Computed values

At the HSE06 level, a Co_Rh center (next to 2 Rh and 6 Sn) in Rh3Sn4 (R-3m) (1/12 substitution) shows a substitution energy of 2.0 eV.
According to LDA, an As_Te center (site 1 of 5) in MgCd5SeTe5 (Pm) (1/10 substitution) (remark: doubtful: it includes the strain energy of another functional's geometry) has a substitution energy of 1.4 eV.
According to OFR2, a Pt_Pd center in Pd3Te8 (R-3) (1/9 substitution) (remark: doubtful: it includes the strain energy of another functional's geometry) has a substitution energy of -0.1 eV.
According to r2SCAN+rVV10, Br substituting for Se (site 2 of 4) in In2GaSe2S (P3m1) (1 in 16) has a substitution energy of 0.7 eV.
At the MACE-MPA-0 (machine-learned potential) level, a Co_Pd center (site 1 of 5) in MgHf3Pd12 (P4/mmm) (1/24 substitution) shows a substitution energy of 1.3 eV.
At the HSE06 level, a Si_Sb center in Ti2Ni9Sb (P4/mmm) (1/4 substitution) shows a substitution energy of -0.9 eV.
At the r2SCAN+SOC level, Br substituting for I (site 2 of 3) in ZrI2Cl (Amm2) (1 in 16) (remark: doubtful: it includes the strain energy of another functional's geometry) shows a substitution energy of -0.6 eV.
According to GAM, Hg substituting for Ga (site 2 of 2) in Ga3BP4 (P-4m2) (1 in 12) has a substitution energy of 2.5 eV.
According to PBEsol, an In_Al center (6-fold site) in andalusite (Al2SiO5) (1/8 substitution) has a substitution energy of 4.3 eV.
According to r2SCAN, an As_S center in Ag2HgGeSTe3 (Cm) (1/4 substitution) has a substitution energy of 1.1 eV.
At the rSCAN level, Zn substituting for Li in LiBaSb (P63/mmc) (1 in 8) (remark: doubtful: it includes the strain energy of another functional's geometry) shows a substitution energy of 1.4 eV.
At the PBEsol level, Ti substituting for In in InAl4P2As3 (I-4m2) (1 in 5) shows a substitution energy of 0.1 eV.
At the r2SCAN+D4+SOC level, a S_P center (3-fold site) in CsCdInP2 (C2/m) (1/12 substitution) shows a substitution energy of -0.8 eV.
According to r2SCAN+rVV10, a Li_Pd center in Y3Pd2Zn (P4/mmm) (1/8 substitution) has a substitution energy of 1.8 eV.
According to WC, a Ga_Cd center (next to 1 S, 2 Se and 1 Te) in ordered CdS0.2Se0.2Te0.6 (P1) (1/15 substitution) (remark: doubtful: it includes the strain energy of another functional's geometry) has a substitution energy of 0.7 eV.
According to r2SCAN+D3(BJ)-ATM, an Al_Zn center (site 4 of 5) in MgZn5S3Se3 (Cm) (1/15 substitution) (remark: doubtful) has a substitution energy of 1.4 eV.